Ti2VSi3 (space group Amm2), neutral Si-on-Ti antisite (site 1 of 2), 36-atom cell by r2SCAN+D3(BJ)-ATM => density of states within about 0.4 eV of the Fermi level 0.540 states/eV per atom
Ti5Cu3 (space group P4/mmm) by EV93 => density of states within about 0.4 eV of the Fermi level 0.918 states/eV per atom
Mg3Pd12Ga (space group P4/mmm), Cd_{Pd} (site 4 of 5), 1 in 24 by vdW-DF-cx => density of states within about 0.4 eV of the Fermi level 0.733 states/eV per atom
Ca2Ir4ZnGe3 (space group C222), Si substituting for Ge (5-fold site), 1 in 9 by BEEF-vdW => density of states within about 0.4 eV of the Fermi level 0.372 states/eV per atom
cubic BaFeO3 (space group Pm-3m) by PBEsol => density of states within about 0.4 eV of the Fermi level 0.252 states/eV per atom, spin polarisation near the Fermi level -23.16 %, largest spin moment on one atom 2.778 μB
Ti4CoCu3 (space group P4mm) by BEEF-vdW => density of states within about 0.4 eV of the Fermi level 0.890 states/eV per atom
HfCuGaAl (space group Pmmm), neutral H interstitial, 32-atom cell by N12 => density of states within about 0.4 eV of the Fermi level 0.318 states/eV per atom
Hf4SSe5Te2 (space group P3m1) by mTASK => density of states within about 0.4 eV of the Fermi level 0.094 states/eV per atom
Ag5Te2Se (space group C2/c) by HSE03 => density of states within about 0.4 eV of the Fermi level 0.335 states/eV per atom
ZrRu2Si2 (space group I4/mmm), V_{Ru}⁰, 25-atom cell by r2SCAN+D3(BJ)-ATM => density of states within about 0.4 eV of the Fermi level 0.419 states/eV per atom
Nb3MoN4 (space group P-6m2) by LDA => density of states within about 0.4 eV of the Fermi level 0.315 states/eV per atom
delta-Pd2Al3, Pb_{Pd}, 5.56% Pb by r2SCAN+rVV10+SOC => density of states within about 0.4 eV of the Fermi level 0.202 states/eV per atom
Cs2TaClBr5 (space group I4mm), Bi_{Ta}, 1 in 4 by LDA => density of states within about 0.4 eV of the Fermi level 0.603 states/eV per atom
YSi2 (space group P6/mmm), Sc substituting for Y, 1 in 8 by PBEsol => density of states within about 0.4 eV of the Fermi level 0.521 states/eV per atom
Mg4RhPd2Ag (space group R-3m) by OFR2 => density of states within about 0.4 eV of the Fermi level 0.400 states/eV per atom
TiVMo6 (space group P4/mmm) by LDA (VWN) => density of states within about 0.4 eV of the Fermi level 0.659 states/eV per atom